First-principles data

wurtzite CoO(0001) with 5.7 bridging OH per nm² (a model of cobalt's native oxide) versus amorphous SiO2 with 4.1 OH per nm², initial uptake of tricarbonyl(trimethylenemethane)ruthenium with no inhibitor, precursor pressure of 10 Pa / transition-state theory on HSE06-D3(BJ)//r²SCAN+rVV10 (no better than guessing on published processes) (remark: r2SCAN+rVV10 missed its lab check on sticking probabilities; first steps on ideal surfaces, not a film's selectivity; one patch of a glass that a learned potential made; the limits are for a further step that takes 1 s or no time; the reference surface relaxed to a lower form; the slab has a lower form; this approach missed its lab check on selectivity; uptake on oxidised Co is rough) / lower bound on log₁₀(r_Co,ox/r_SiO2) for oxidized Co at 150 °C -7.4 / lower bound on log₁₀(r_Co,ox/r_SiO2) for oxidized Co at 250 °C -5.3 / lower bound on log₁₀(r_Co,ox/r_SiO2) for oxidized Co at 350 °C -3.7 / upper limit of log10 of the uptake rate on oxidised Co over that on SiO2 at 150 °C -2.7 / upper limit of log10 of the uptake rate on oxidised Co over that on SiO2 at 250 °C 0.1 / upper limit of log10 of the uptake rate on oxidised Co over that on SiO2 at 350 °C 2.3